DFT results

a-InZnO (In:Zn = 1:2), 24 In atoms, defect-free, quenched sample 4 by HSE06 on r2SCAN geometries (remark: such values missed their lab check, which had only other elements; a learned potential made the glass) → overall mean magnitude of the ¹¹⁵In NMR quadrupolar coupling C_Q 191 MHz, mean absolute ¹¹⁵In quadrupolar coupling constant C_Q over the 14 sites coordinated by 5 O atoms 180 MHz, mean absolute ¹¹⁵In quadrupolar coupling constant C_Q over the 10 sites coordinated by 6 O atoms 207 MHz